free-standing HfO$_{2}$ slab (parent phase: monoclinic P21/c, orientation: (011), cation layers: 8), O → 2 Cl substitution, 1 per 37 Å² on each side; r²SCAN+rVV10 (remark: not checked against measurements); mean cation Bader charge Q$_{B}$ in cation layer 1 from the surface, averaged over the upper and lower faces 2.59 e; mean cation Bader charge Q$_{B}$ in cation layer 2 from the surface, averaged over the upper and lower faces 2.64 e; mean cation Bader charge Q$_{B}$ in cation layer 3 from the surface, averaged over the upper and lower faces 2.65 e; mean cation Bader charge Q$_{B}$ in cation layer 4 from the surface, averaged over the upper and lower faces 2.65 e
reaction Ir(acac)* + O* → Ir(CH3C(O)CC(CH3)O)* + OH* on Ir(111), acac: acetylacetonate; optB88-vdW//rev-vdW-DF2 (remark: the same calculation in rev-vdW-DF2 missed its lab check); activation energy relative to the separately adsorbed reactants 0.93 eV
gas-phase dissociation Si2H5(NiPr2)⁻ → SiH3SiH2N(CH(CH3)2)CHCH3 + CH3⁻, parent molecule: (diisopropylamino)disilane; ωB97M-V//ωB97X-D3(BJ) (remark: not checked against measurements; the ion is at best metastable); dissociation energy at 0 K 2.69 eV
reaction N2* → 2 N* on Si-terminated tetragonal MoSi2(112) precovered with 16.9 Si per nm², slab cell with a surface area of 1.24 nm²; harmonic transition-state theory on optB88-vdW//rev-vdW-DF2 (remark: the same calculation in rev-vdW-DF2 missed its lab check on clean surfaces' barriers; the surface itself rearranges; the layer rearranges into a lower form than its reference; the layer has a lower arrangement that the search missed; counts from the reactant's rearranged layer); log10 k$_{fwd}$ (s⁻¹) at 200 °C 3.7; log10 k$_{fwd}$ (s⁻¹) at 300 °C 4.6; log10 k$_{fwd}$ (s⁻¹) at 400 °C 5.2; log10 of the reverse rate coefficient in s⁻¹ per surface site at 300 °C, for unit coverages of the reacting species -4.4
the gas-phase dissociative electron attachment e⁻ + GeH2(NCMe) → GeH(NCMe)⁻ (as loosely held pieces) + H, NCMe: acetonitrile; ωB97M-V//ωB97X-D3(BJ) (remark: not checked against measurements); thermochemical threshold E$_{th}$(0 K) 2.02 eV
V_O with added Se near the a-Al$_{2}$O$_{3}$/a-InGaZnO$_{4}$ interface, depth in a-Al$_{2}$O$_{3}$ = 0.6 Å, relative to interface 1; HSE06 (remark: one site in one model; shallow levels aren't counted; the passivant doesn't stay bonded at the defect; includes a wider rearrangement of the stack; its depth differs with its charge); thermodynamically stable charge state with E$_{F}$ at the valence band maximum of amorphous InGaZnO$_{4}$ 4 e; equilibrium defect charge in the n-type limit, E$_{F}$ = E$_{C}$ of amorphous InGaZnO$_{4}$ 0.00 e
gaseous CF3O⁻, anion of: trifluoromethoxy radical; ωB97M-V//ωB97X-D3(BJ); spin multiplicity of the lowest electronic state 1
the gas-phase dissociative electron attachment e⁻ + CO2 → CO + O⁻; ωB97M-V//ωB97X-D3(BJ) (remark: not checked against measurements); thermochemical threshold E$_{th}$(0 K) 3.97 eV
Al$_{3}$Sc (scandium trialuminide) in Pm$\bar{3}$m, #221, freestanding 0.72-nm-thick (110)-oriented thin film, 5 atomic layers thick, Al-terminated top and bottom, top side covered with 4.2 ordered Cl adatoms per nm²; r2SCAN (remark: not checked against measurements); adsorption energy per Cl atom relative to ½ Cl$_{2}$ (negative = bound, no ZPE) -2.83 eV
OsSi (osmium monosilicide) in Pm$\bar{3}$m, #221, random distribution of Si on the Os sublattice, defect-to-lattice-site ratio 6.1:100, corresponding to 12% of the osmium positions; PBEsol (remark: many defects may have changed form on relaxing); root mean square deviation (RMSD) of atomic positions from the lattice sites 0.27 Å; largest principal strain against the perfect crystal at equal volume (in any cell, uncertain by up to 2 points) 0.8 %
a free-standing (01-11) film of 8 cation layers cut from hexagonal (P-3m1) La2O3, indexed on a 3.9 × 3.9 × 6.1 Å cell, bare; r²SCAN+rVV10 (remark: not checked against measurements); mean cation–anion bond length in cation layer 1 (numbered from the surface, average of the two faces) 2.409 Å; mean cation–anion bond length in cation layer 2 (numbered from the surface, average of the two faces) 2.448 Å; mean cation–anion bond length in cation layer 3 (numbered from the surface, average of the two faces) 2.445 Å; mean cation–anion bond length in cation layer 4 (numbered from the surface, average of the two faces) 2.452 Å
a-In-Ga-O (cation ratio In:Ga = 1:2), O atom (bonded to 2 In and 2 Ga; 3.70 Å from the defect) at interstitial H (charge -1; as a hydroxyl; nearest metals Ga at 2.5 Å, In at 2.6 Å, Ga at 2.7 Å, In at 2.7 Å and In at 3.5 Å); r2SCAN (remark: such values missed their lab check; a learned potential made the glass; metals trap two of the electrons, and in HSE06 such forms are almost never as stable as charge +1; includes a lasting rearrangement of the glass); ¹⁷O quadrupolar coupling constant C_Q 3.01 MHz; quadrupolar asymmetry parameter η$_{Q}$ 0.47
the reaction BN* → B* + N* on Ni-terminated δ-Ni2Si(100) (axes b < a < c); harmonic transition-state theory on rev-vdW-DF2 (remark: this method missed its lab check on barriers; the saddle has no imaginary mode on a rigid slab; the surface itself rearranges); log10 k$_{fwd}$ (s⁻¹) at 200 °C -7.0; log10 k$_{fwd}$ (s⁻¹) at 300 °C -3.6; log10 k$_{fwd}$ (s⁻¹) at 400 °C -1.1; log10 of the reverse rate coefficient in s⁻¹ per surface site at 300 °C, for unit coverages of the reacting species 6.9
BF3 adsorbed on β-Si3N4(0001) with 6.0 F and 6.0 NH per nm², coverage 0.67 per nm², intact; ωB97M-V//r²SCAN+rVV10 (remark: not checked against measurements); E$_{ad}$ (negative values indicate attraction to the surface) -0.35 eV
gaseous InMe2(OH2)⁻, singlet, in loosely held pieces, anion of: aquadimethylindium; ωB97X-D3(BJ); distance between the closest pair of indium and carbon atoms 2.274 Å; indium–oxygen distance 3.722 Å
5-layer stack of MoS2 in AbA CaC AbA BaB AcA stacking, stacking written from the bottom layer up, anion sites capitalized; rev-vdW-DF2 (remark: not checked against measurements); interlayer distance between the facing atomic planes of layers 1 and 2 from the bottom 3.019 Å; interlayer distance between the facing atomic planes of layers 2 and 3 from the bottom 3.018 Å; interlayer distance between the facing atomic planes of layers 3 and 4 from the bottom 3.041 Å; interlayer distance between the facing atomic planes of layers 4 and 5 from the bottom 3.019 Å
a-SiO$_{2}$ (4.1 OH/nm²), reaction OH* + BuNH2 → C4H10N* + H2O (BuNH2 = butylamine), in-plane cell area 1.45 nm²; rev-vdW-DF2//r²SCAN+rVV10 (remark: r2SCAN+rVV10 missed its lab check on barriers; a lower path may exist; one patch of a glass that a learned potential made; the slab has a lower form); E$_{a}$ from the adsorbed state 1.64 eV; apparent barrier (transition state vs. separated reactants) 0.36 eV
the aqueous oxidation of the Ge-Ge bond of Ge(GeH3)2F-GeH3 (a cluster model of germanium) by peracetic acid, 3 further explicit waters, etchant at 1 mol/L, one-step oxidation; ωB97M-V/C-PCM//B3LYP-D4 (remark: this method missed its lab check); Gibbs free energy of the reactant complex relative to the separated reactants at 25 °C 20.8 kJ/mol; Gibbs free energy of the product complex relative to the separated reactants at 25 °C -344.8 kJ/mol
pristine TiN(100), tricarbonyl(trimethylenemethane)ruthenium adsorbed on a full inhibitor layer of aniline (bound by aniline → C6H6N* + ½ H2; 4.5 per nm²), less one molecule per cell,, 1.78 nm² slab cell, gas phase at 10 Pa; transition-state theory on optB88-vdW//r²SCAN+rVV10 (remark: not checked against measurements; with estimated vibrations); log10 of the equilibrium fractional coverage by the intact molecule at 250 °C, ignoring reactions -9.6
gaseous Mo(O)HCl⁺, quartet, rearranged, cation of: chlorohydridooxomolybdenum; ωB97X-D3(BJ); harmonic frequency 1 of 6 (lowest to highest) 111 cm⁻¹; harmonic frequency 2 of 6 (lowest to highest) 482 cm⁻¹; harmonic frequency 3 of 6 (lowest to highest) 487 cm⁻¹; harmonic frequency 4 of 6 (lowest to highest) 645 cm⁻¹; harmonic frequency 5 of 6 (lowest to highest) 848 cm⁻¹; harmonic frequency 6 of 6 (lowest to highest) 3766 cm⁻¹
neutral Na atom interacting with a neutral La atom in vacuum, lowest-energy state found, with respect to the isolated atoms; scalar-relativistic r²SCAN (remark: not checked against measurements; r2SCAN's free La atom has a configuration that isn't the lowest in CCSD(T)); interaction energy at a separation of 0.9 Å 156.8 eV; interaction energy at a separation of 1 Å 103.6 eV; interaction energy at a separation of 1.1 Å 71.75 eV; interaction energy at a separation of 1.2 Å 51.39 eV; interaction energy at a separation of 1.3 Å 37.41 eV; interaction energy at a separation of 1.4 Å 27.37 eV
amorphous In-Zn oxide (In:Zn = 1:2), Zn atom (bonded to 3 O and 1 H; to 4 O without the defect; 1.76 Å from the defect) at an O vacancy holding one H (charge +1; as H on metal; the missing O was bonded to 1 In and 3 Zn; nearest metals Zn at 1.6 Å, Zn at 2.3 Å, In at 2.3 Å, Zn at 2.9 Å and Zn at 3.6 Å); r2SCAN (remark: such values missed their lab check; a learned potential made the glass; includes a lasting rearrangement of the glass); ⁶⁷Zn NMR quadrupolar coupling parameter C_Q 13.3 MHz; quadrupolar asymmetry parameter η$_{Q}$ 0.80
gas-phase dissociative ionization e⁻ + c-C4HF7 → C4HF6 (SMILES F[C]1C(F)C(F)(F)C1(F)F) + F⁺ + 2 e⁻, parent molecule: heptafluorocyclobutane; PBE0-D3(BJ)//ωB97X-D3(BJ); thermochemical threshold E$_{th}$(0 K) 22.16 eV
AlH(CH$_{3}$)* fragmentation step giving AlH* + CH$_{3}$* on an IrAl(110) slab with an Al/Ir mixed termination; rev-vdW-DF2 (remark: this method missed its lab check; a bond is so stretched that an adsorbate may be little more than its pieces; the barrier may be far too high, as the path may not begin at the reactant's lowest pose; an earlier saddle may be higher); forward barrier E$_{a}$,fwd, referenced to the adsorbed reactant 1.44 eV
cyclic CCCH(O)CHCHCH adsorbed on the Mo(110) surface; rev-vdW-DF2 (remark: this method missed its lab check); formation energy (gas-phase references: H$_{2}$O, CH$_{4}$, H$_{2}$) 4.88 eV
wz-Al$_{0.67}$Sc$_{0.33}$N:Ca,Si with 8.33% Ca and 8.33% Si as percentages of all cation sites, fully relaxed, single Al$_{24}$Sc$_{16}$Si$_{4}$Ca$_{4}$N$_{48}$ SQS, single domain; PBEsol (remark: not checked against measurements); piezoelectric stress constant e33 2.80 C/m2; piezoelectric stress constant e31 -0.65 C/m2; piezoelectric stress constant e15 -0.27 C/m2; e31,f -2.81 C/m2
CsCl-type IrAl(110) / NaCl-type TaN(111) (7 atomic planes, N-terminated) / CsCl-type IrAl(110) junction, bottom-to-top order, 8:12:8 commensurate interface supercell (surface cells per layer), max. strain 3.2%, layer-to-layer twist of close-packed rows 7°, then 7°; r2SCAN (remark: this method missed its lab check; an idealized interface; a layer is distorted or partly rebuilt; a lower structure may exist); adhesion work between TaN and the top IrAl 1.50 J/m²
Si-terminated TaSi$_{2}$(10$\bar{1}$2) surface with one Si atom at 0.4 Å depth replaced by O, off-site relaxation of O; BEEF-vdW on rescaled rev-vdW-DF2 geometries (remark: the same calculation in rev-vdW-DF2 missed its lab check on pure metals); E$_{sub}$ (O from H$_{2}$O(g) − H$_{2}$(g), Si to Si(s)) -0.59 eV; segregation energy relative to the equivalent site 4.2 Å below the surface (negative if this site is favored) -3.47 eV
clean Si(100)-p(2×2) with buckled dimers, C atom (bonded to H, 2 C and Hf; one of 5 alike) of intact adsorbed HfCp(NMe2)3, adsorbed at a surface density of 0.85 × 10¹⁴ per cm²; PBEsol ΔSCF on r²SCAN+rVV10 geometries (remark: its lab check passed, but had no case like this; partly dissociated, with a bond stretched by over 18%; less sure, as electrons probably drifted into a level that the hole pulls down); C 1s binding energy (referenced to the vacuum level of the adsorbate-free surface, calibrated to one measured line) 290.35 eV
Ge(100)-(2×1), with one OH and one H on each dimer, and every OH on the same side of the row, band of the bend of GeH bonded to three Ge (the higher in wavenumber of 2 such; one mode per cell) at the reacting site after the step O-H* + Hf(NMe2)4 → O-Hf(NMe2)3* + HNMe2, 1.3 nm² cell; r²SCAN+rVV10 (remark: the product may have lower forms); vibrational frequency in the harmonic approximation 601 cm⁻¹; harmonic wavenumber after deuteration (H → D) 426 cm⁻¹
clean (0001) facet of Ru, tricarbonyl(trimethylenemethane)ruthenium adsorbed on a full inhibitor layer of 2,2,6,6-tetramethyl-3,5-heptanedione (enol) (bound by Hthd → C11H19O2* + ½ H2; 1.9 per nm²), less one molecule per cell,, in-plane cell area 1.57 nm²; transition-state theory on r²SCAN+rVV10 (remark: not checked against measurements; with estimated vibrations); k$_{B}$ T² d ln k$_{des}$/dT for molecular desorption at 250 °C 1.27 eV; log10(A$_{des}$ / s⁻¹) for molecular desorption at 250 °C 18.2; log10 of the molecular desorption rate constant in s⁻¹ at 150 °C 3.1; log10 of the molecular desorption rate constant in s⁻¹ at 250 °C 6.0; log10 of the molecular desorption rate constant in s⁻¹ at 350 °C 7.9
single Mo atom on freestanding pristine monolayer PtSe$_{2}$ in the 1T phase, at its landing site; r²SCAN+rVV10 (remark: this method missed its lab check); distance from the sheet's mid-plane 2.91 Å